Task: estimate the r2SCAN+rVV10 shifted to the HSE06 gap result for NaAlTe2 (I-42d).
Answer: E_onset (direct absorption, α = 1/μm) 3.31 eV, calculated onset energy in excess of the band gap Eg 0.22 eV, E_onset (direct absorption, α = 10/μm) 3.77 eV, direct optical absorption coefficient α at λ = 589 nm 0.00 per μm and ideal PCE at 0.5 μm absorber thickness (direct transitions only) 2.4 %

Task: estimate the r2SCAN with spin–orbit coupling result for C₁₂H₈INO₂ (Fdd2, orthorhombic).
Answer: SOC-induced valence-band spin splitting 0.00 meV and CB spin splitting 1 meV

Q: What does r2SCAN give for Y2ScAlO6 (P21/c)?
A: The O 2p PDOS per atom integrated over occupied states is 5.0 and the centroid of the occupied O 2p PDOS (E_VBM = 0) is -1.83 eV.

Task: estimate the r2SCAN+rVV10 result for K₂Sb₂Se₅ (P1̄, triclinic).
Answer: energy above the convex hull 82 meV per atom, cohesive energy per atom 2.97 eV atom⁻¹, mass per unit volume 4.16 g/cm^3 and formation energy with SOC -0.638 eV atom⁻¹